r2SCAN run on monoclinic Ba4PtTeI2 in P2/m finished: density of states within about 0.2 eV of the Fermi level = 0.639 states/eV per atom
optB88-vdW run on trigonal Sr6Pt2Au in P-31m, +2.4% (0001) biaxial strain, out-of-plane dimension fixed (remark: doubtful: the k-mesh, or the interpolation on it, may be too coarse) finished: density of states within about 0.2 eV of the Fermi level = 0.512 states/eV per atom